DFT results

Formula, Space group, System, Theory, Remark, Result
B11 TiAu, -, +0.8% strain applied along the [001] axis, PBEsol+DMFT, -, largest persistent d-electron local moment in the paramagnet 0.095 μ_B; maximum instantaneous local moment of a d shell 1.657 μ_B; mass enhancement m*/m 1.153
Ba4AuZn, P4/mmm, using the Ba4CuZn cell parameters, PET-OMat-S (machine-learned potential), without LO-TO splitting, highest-frequency Γ mode without LO–TO splitting 100 cm^-1
ordered Cd0.25Hg0.25Zn0.5Te, Cm, +1% strain applied along the [100] axis, DFT-LDA, -, mean atomic volume 30.5 Å³/atom
CoPtSi4, P4/mmm, external pressure of 3 GPa, HISS+SOC, -, density of states within about 0.2 eV of the Fermi energy 0.195 states/eV per atom